{"formula": "Li2Ag5In", "sg": "I4/mmm", "xc": "GGA-PBEsol", "resistivity at 300 K of a square wire 8 nm wide [μΩ cm]": 18.5}
{"formula": "H₄HfMg", "sg": "R3̄m", "xc": "GGA-PBEsol", "resistivity at 300 K of a square wire 8 nm wide [μΩ cm]": 21.8}
{"formula": "CaZn", "sg": "Pm3̄m", "xc": "GGA-PBEsol", "resistivity at 300 K of a square wire 8 nm wide [μΩ cm]": 22.4, "product of density and phonon-limited resistivity at 300 K [μΩ cm g/cm³]": 53.3}
{"formula": "CuLi₂Sn₂", "sg": "I4₁/amd", "xc": "GGA-PBEsol", "resistivity at 300 K of a square wire 8 nm wide [μΩ cm]": 28.2}
{"formula": "Ir₃Pa", "sg": "Pm3̄m", "xc": "GGA-PBEsol", "resistivity at 300 K of a square wire 8 nm wide [μΩ cm]": 17.5}
{"formula": "Cu₄KRbSi₂", "sg": "R3̄m", "xc": "GGA-PBEsol", "resistivity at 300 K of a square wire 8 nm wide [μΩ cm]": 19.5}
{"formula": "AgAl₄", "sg": "P3̄m1", "xc": "GGA-PBEsol", "resistivity at 300 K of a square wire 8 nm wide [μΩ cm]": 11.3}
{"formula": "Cu₂NaSi", "sg": "R3̄m", "xc": "GGA-PBEsol", "resistivity at 300 K of a square wire 8 nm wide [μΩ cm]": 14.8}
{"formula": "AlKSi", "sg": "P4/nmm", "xc": "GGA-PBEsol", "resistivity at 300 K of a square wire 8 nm wide [μΩ cm]": 72.5}
{"formula": "CuPt", "sg": "P6̄m2", "xc": "GGA-PBEsol", "resistivity at 300 K of a square wire 8 nm wide [μΩ cm]": 8.2}
{"formula": "NaTl-type LiZn", "sg": "Fd3̄m", "xc": "GGA-PBEsol", "resistivity at 300 K of a square wire 8 nm wide [μΩ cm]": 17.2, "product of density and phonon-limited resistivity at 300 K [μΩ cm g/cm³]": 30.8}
{"formula": "C49 Si₂Zr", "xc": "GGA-PBEsol", "resistivity at 300 K of a square wire 8 nm wide [μΩ cm]": 31.9}
{"formula": "Y2CuAl3", "sg": "P3m1", "xc": "GGA-PBEsol", "resistivity at 300 K of a square wire 8 nm wide [μΩ cm]": 50.9}
{"formula": "CNaNb₂S₂", "sg": "P3̄m1", "xc": "GGA-PBEsol", "resistivity at 300 K of a square wire 8 nm wide [μΩ cm]": 52.3}
{"formula": "AsCTa₂", "sg": "P6₃/mmc", "xc": "GGA-PBEsol", "resistivity at 300 K of a square wire 8 nm wide [μΩ cm]": 25.1}
{"formula": "AlMoTi₂", "sg": "Fm3̄m", "xc": "GGA-PBEsol", "resistivity at 300 K of a square wire 8 nm wide [μΩ cm]": 52.8}
{"formula": "CsRb₂", "sg": "P6₃/mmc", "xc": "GGA-PBEsol", "resistivity at 300 K of a square wire 8 nm wide [μΩ cm]": 42.7}
{"formula": "RuSbTh", "sg": "P6̄2m", "xc": "GGA-PBEsol", "resistivity at 300 K of a square wire 8 nm wide [μΩ cm]": 122.3}
{"formula": "IIrLaY", "sg": "P3̄m1", "xc": "GGA-PBEsol", "resistivity at 300 K of a square wire 8 nm wide [μΩ cm]": 78.7}
{"formula": "HLaRhSi", "sg": "P4/nmm", "xc": "GGA-PBEsol", "resistivity at 300 K of a square wire 8 nm wide [μΩ cm]": 57.2}
{"formula": "LaRhRuSi₂", "sg": "I4̄m2", "xc": "GGA-PBEsol", "resistivity at 300 K of a square wire 8 nm wide [μΩ cm]": 18.2}
{"formula": "CdPbPd₆", "sg": "Fm3̄m", "xc": "GGA-PBEsol", "resistivity at 300 K of a square wire 8 nm wide [μΩ cm]": 37.7}
{"formula": "CaMgCd2", "sg": "Fm-3m", "xc": "GGA-PBEsol", "resistivity at 300 K of a square wire 8 nm wide [μΩ cm]": 24.7}
{"formula": "Ni3CdInS2", "sg": "R-3m", "xc": "GGA-PBEsol", "resistivity at 300 K of a square wire 8 nm wide [μΩ cm]": 39.4}